Computed values

Calculations on ZrNi2Si3 [I4/mmm] with DFT-r2SCAN yield a G of 105 GPa and a modulus of elasticity in tension of 261 GPa.
Calculations on monoclinic N4 Sc5 Zr1 [C2/m] with DFT-r2SCAN yield a G of 108 GPa and a modulus of elasticity in tension of 262 GPa.
With DFT-r2SCAN, we obtain for antiperovskite Sc3InN [Pm-3m] a G of 89 GPa and a modulus of elasticity in tension of 212 GPa.
Calculations on monoclinic Al1 Ba1 F6 Li1 [P21/c] with DFT-r2SCAN yield a G of 24 GPa and a modulus of elasticity in tension of 60 GPa.
Calculations on rhombohedral Al3 Hf2 Ni1 [R-3m] with DFT-r2SCAN yield a G of 104 GPa and a modulus of elasticity in tension of 250 GPa.
With DFT-r2SCAN, we obtain for monoclinic C5 Ti6 [C2/m] a G of 173 GPa and a modulus of elasticity in tension of 409 GPa.
Calculations on Sc4AlN3 [P63/mmc] with DFT-r2SCAN yield a G of 111 GPa and a modulus of elasticity in tension of 267 GPa.
With DFT-r2SCAN, we obtain for tetragonal O1 Pb2 Sc4 [I4/mmm] a G of 40 GPa and a modulus of elasticity in tension of 103 GPa.